Simulation summary

Formula	Space group	System	Method	Remark	Result
aqueous cleavage of the Ti-N bond of Ti(OOH)(OH)2-NHTi(OH)3 (a cluster model of titanium nitride in peroxide) by HF2⁻	-	3 further explicit waters, etchant at 1 mol/L, a path on which the metal first binds the new group	PBE0-D3(BJ)/SMD//B3LYP-D4	this method missed its lab check; the metal has fewer neighbors than in many solids, so may react far more easily than its film; the metal may hold too few waters; ωB97M-V's barriers on metals are below measured ones; forms with a further bridge, which can be much lower, were left out	Gibbs energy barrier at 25 °C (largest rise from the reactants or any minimum reached first) 24.9 kJ/mol; log10 of the Eyring rate per bond in s⁻¹ (25 °C, 1 mol/L of etchant) 8.4
adsorbate-free Si(001)-2×1 with SB steps in the rebonded configuration	-	reaction PH3(g) → PH2* + H* (dissociative adsorption) at the two atoms of the upper terrace's last dimer (bare Si and bare Si), 4.73 nm² cell	transition-state theory on rev-vdW-DF2//r²SCAN+rVV10	r2SCAN+rVV10 missed its lab check on barriers; a bare dimer is flat rather than buckled in some state; the steps were kept buckled, though a level form with spins is lower in some methods	log10 of the rate constant of crossing the barrier in s⁻¹ (from the adsorbed state, 800 °C) 9.1; log10 of the rate constant of crossing the barrier in s⁻¹ (from the adsorbed state, 1000 °C) 9.6
SiCH₃* → CH₃* + Si* on the Al-terminated θ-CuAl₂(001) surface	-	-	harmonic transition-state theory on rev-vdW-DF2	this method missed its lab check on barriers	log10 of the forward rate constant in s⁻¹ (200 °C) 4.6; log10 of the forward rate constant in s⁻¹ (300 °C) 6.0; log10 of the forward rate constant in s⁻¹ (400 °C) 7.0; log10 of the backward rate constant in s⁻¹ (300 °C, per site at unit coverages) 3.8
Rh$_{4}$F$_{20}$(s) → Rh$_{4}$F$_{20}$(g)	-	molecular crystal, space group P21/c, 2 formula units per primitive cell	PBE0-D4//rev-vdW-DF2	the same calculation in rev-vdW-DF2 missed its lab check on differences between like compounds; a free molecule has an imaginary mode; a free molecule's electronic state is unsure	static sublimation energy (no vibrations) 105.7 kJ/mol; sublimation enthalpy at 298 K 101.2 kJ/mol; D4 dispersion part of the static sublimation energy 133.3 kJ/mol
gas-phase dissociative ionization e⁻ + GaMe(NH2) → Ga(NH2)⁺ + CH3 + 2 e⁻	-	-	PBE0-D3(BJ)//ωB97X-D3(BJ)	not checked against measurements	thermochemical threshold energy at 0 K 9.60 eV
InGaZnO$_{4}$ (amorphous, low density, 5.53 g/cm³)	-	O atom (bonded to 2 In and 1 Ga; 2.93 Å from the defect) at an O vacancy (charge +2; the missing O was bonded to 1 In and 3 Zn; nearest metals Zn at 2.1 Å, In at 2.2 Å, Zn at 2.7 Å, Zn at 2.8 Å and Ga at 3.3 Å)	HSE06 on r²SCAN geometries	such values missed their lab check; a learned potential made the glass	quadrupole coupling C_Q of ¹⁷O 5.65 MHz
the 180° domain wall on (11-20) in wurtzite AlN	-	the armchair inversion boundary, at -3% biaxial strain across the polar axis	r2SCAN	not checked against measurements	wall energy 327.5 mJ/m²; barrier for the whole wall to move one step 413.3 mJ/m²; change in polarization across the wall 298.6 μC/cm²
adsorbate-free α-Al$_{2}$O$_{3}$(0001)	-	band of the antisymmetric C-H stretch of CH3 bonded to N (one mode per cell) at the reacting site after the step SiMe3(NMe2) → SiMe3* + NMe2*, 1.4 nm² cell	PBEsol	the product may have lower forms	mean length of the stretching bonds 1.105 Å
C2H4 adsorbed on Al/Co-terminated CoAl(110)	-	-	rev-vdW-DF2	-	shortest bond from adsorbate C to surface Co 2.01 Å; shortest bond from adsorbate C to surface Al 2.30 Å; shortest bond from adsorbate H to surface Co 1.76 Å; longest C-H bond length within the adsorbate 1.17 Å; C-C bond length within the adsorbate 1.46 Å
aqueous cleavage of the Sb-O bond of Sb(OH)2-OSb(OH)2 (a cluster model of the native oxide of a III-V compound of Sb) by H3PO4	-	3 further explicit waters, etchant at 1 mol/L, an alternative to the lowest path found, associative path	ωB97M-V/C-PCM//B3LYP-D4	this method missed its lab check; rough, as a constrained structure stands in for a saddle	Gibbs energy barrier at 25 °C (largest rise from the reactants or any minimum reached first) 53.6 kJ/mol
clean NiAl(110) surface	-	Mo atom (bonded to 5 Cl, and to Ni of the surface) of intact adsorbed MoCl5, coverage 1.08 per nm²	r²SCAN+rVV10	may be in another magnetic state	shortest bond length Mo-Cl 2.34 Å; longest bond length Mo-Cl 2.49 Å; bond length Mo-Ni (to the surface) 2.61 Å; height above the adsorbate-free surface's top heavy atom 2.4 Å
nonpolar o-phase (Pbcn) Hf$_{0.5}$Zr$_{0.5}$O$_{2}$ (101) film with 8 layers of metal ions and vacuum on both sides	-	indexed on a 4.9 × 5.7 × 5.2 Å cell, Hf and Zr in alternate planes, bare	r²SCAN+rVV10	not checked against measurements; it may have no barrier to the lower form; only metastable	spacing between cation layers 7 and 8 (counted from the face with the higher vacuum level) 1.197 Å
TiSi2	Fddd	interstitial Cl, most stable site, Cl takes a site of Si and pushes that atom out, Cl next to 5 Ti and 10 Si, host Si displaced off the lattice sites, Cl taken from Cl2 gas	RPBE on rescaled r²SCAN geometries	not checked against measurements	solution energy (without zero-point energy) 3.84 eV; solution energy (with zero-point energy from r2SCAN) 3.87 eV
3C-SiC	-	Cd-for-Si substitution, charge +1, 3 unpaired electrons, no free-carrier scattering, 1e20 defects/cm³	r²SCAN + T-matrix and Boltzmann transport	this method missed its lab check on dopants that give free carriers; leaves out scattering by the defect's spin or reorientation; may not be converged in the phonon mesh	lattice thermal conductivity at 300 K (with only the defect's mass change) 215 W/(m K)
N adatom on Ru(0001) precovered with 9.8 NH per nm²	-	1.02 nm² cell	rev-vdW-DF2	-	shortest bond from adsorbate N to surface Ru 1.96 Å
amorphous indium gallium zinc oxide with an atomic ratio of In:Ga:Zn = 5:1:6	-	O atom (bonded to 3 In; to 4 In without the defect; 3.26 Å from the defect) at an O vacancy (charge 0; the missing O was bonded to 3 In; nearest metals In at 1.3 Å, In at 2.2 Å, In at 3.0 Å, Zn at 3.3 Å and In at 3.3 Å)	r2SCAN	such values missed their lab check; a learned potential made the glass; includes a lasting rearrangement of the glass	quadrupole coupling C_Q of ¹⁷O 5.64 MHz; field-gradient asymmetry η 0.19